non-crystalline Ga-Zn oxide of metal composition Ga:Zn = 1:5, O atom (bonded to 4 Zn; 2.67 Å from the defect) at an O vacancy (charge +2; the missing O was bonded to 4 Zn; nearest metals Zn at 2.1 Å, Zn at 2.4 Å, Zn at 2.5 Å, Zn at 2.5 Å and Zn at 3.0 Å) | r²SCAN (remark: not checked against measurements; a learned potential made the glass; without the cell's charged background, about 0.2 eV higher per unit of positive charge; with the core hole its sign may differ) | ΔE_B(O 1s, initial state) with respect to the pristine-film O average 0.84 eV | initial-state O 1s core-level binding energy shift relative to the same atom in the defect-free structure 0.73 eV
H loss from COOH* to give CO2* and H* on the Si-terminated (210) facet of HfSi (axis convention b < c < a) | harmonic transition-state theory on r²SCAN+rVV10//rev-vdW-DF2 (remark: the same calculation in rev-vdW-DF2 missed its lab check on barriers) | log10(k_f/s⁻¹) at 200 °C 8.5 | log10(k_f/s⁻¹) at 300 °C 9.3 | log10(k_f/s⁻¹) at 400 °C 9.8 | log10(k_rev/s⁻¹) at 300 °C, per site at unit coverages 1.9
SiH3SiH2SiH2* → SiH2SiH2* + SiH3* on Si/Ti-terminated Ti5Si3(0001) | rev-vdW-DF2 (remark: not checked against measurements; the program warned about an electronic state; an adsorbate has partly split) | reaction energy with each species adsorbed separately -1.20 eV
reaction H2* → 2 H* on Al/Cu-terminated η2-CuAl(001) (axes b < c < a) | rev-vdW-DF2 (remark: this method missed its lab check) | reaction barrier measured from the adsorbed reactant 0.49 eV | TS energy vs. gas-phase reactant 0.44 eV
surface step Al(acac)(CH3)2* → Al(acac)(CH3)* + CH3* over Pt(111), acac: acetylacetonate | r²SCAN+rVV10//rev-vdW-DF2 (remark: this method puts whole depositions too far uphill; a bond is so stretched that an adsorbate may be little more than its pieces) | reaction energy with each species adsorbed separately -1.14 eV
bare AlN(10-10), ordered monolayer of the sulfonic acid C4H10O3S (R-SO3H → RSO3* + H*, R = butyl, H* on a surface anion), 3.24 molecules per nm², 1 per cell | optB88-vdW on rev-vdW-DF2 geometries (remark: not checked against measurements) | SAM formation energy per molecule vs the unfunctionalized surface and gas-phase precursor (negative if exothermic) -5.53 eV
ZrSSe (S-Zr-Se from the bottom) on ZrSe2 bilayer in AbC CbA stacking, sites lettered from the bottom, anions in capitals, strained to a common lattice | rev-vdW-DF2 (remark: not checked against measurements; sensitive to the choice of valence shells) | relative stacking energy (AbC AcB set to zero) 62.41 meV per unit cell | distance from the top atomic plane of the lower layer to the bottom atomic plane of the upper layer 3.506 Å
RhAl (CsCl prototype), Σ5 (310)[001] symmetric tilt GB, Ge on Rh site, one solute atom per 0.84 nm² | PBEsol (remark: not checked against measurements) | min E_seg vs. substitutional solute in bulk RhAl (E_seg < 0: segregation favored) -2.08 eV
non-crystalline In-Zn oxide of metal composition In:Zn = 1:3, O atom (bonded to 2 In and 3 Zn; to 2 In and 2 Zn without the defect; 2.76 Å from the defect) at an O vacancy holding one H (charge -1; as H on metal; the missing O was bonded to 1 In and 3 Zn; nearest metals Zn at 1.3 Å, In at 2.0 Å, Zn at 2.1 Å, Zn at 2.3 Å and Zn at 3.1 Å) | LAK on r²SCAN geometries (remark: such values missed their lab check; a learned potential made the glass; it may ionize in a larger cell; metals trap two of the electrons, and in HSE06 such forms are almost never as stable as charge +1) | ¹⁷O quadrupolar coupling constant C_Q -2.01 MHz
GaAlAs2 (space group P-4m2) with 12.5% of the Ga atoms replaced by Si (1.4×10²¹ cm⁻³), ordered alloy, periodic array of neutral dopants, at the undoped r2SCAN lattice, no spin-orbit coupling | r²SCAN (remark: the same calculation in HSE06 missed its lab check) | calculated doping-induced band gap change between the host-like band edges -0.097 eV
iodine loss from adsorbed SiBrI (SiBrI* → SiBr* + I*) on the Si/Ti-terminated C54-TiSi2(131) slab with bulk axes a < b < c | harmonic transition-state theory on r²SCAN+rVV10//rev-vdW-DF2 (remark: the same calculation in rev-vdW-DF2 missed its lab check on barriers; a bond is so stretched that an adsorbate may be little more than its pieces; the saddle has no imaginary mode on a rigid slab; further bonds break past the saddle) | log10(k_f/s⁻¹) at 200 °C 7.5 | log10(k_f/s⁻¹) at 300 °C 8.7 | log10(k_f/s⁻¹) at 400 °C 9.5
isolated Sc atom on defective free-standing ML 1T-PtS2 (one V_S, upper S sublayer) | RPBE on r²SCAN+rVV10 geometries (remark: not checked against measurements; at its deepest site the atom has taken the place of one Pt, which it pushed off; a lower state that displaces an atom of the sheet isn't counted) | through-sheet diffusion barrier from the deepest site 2.24 eV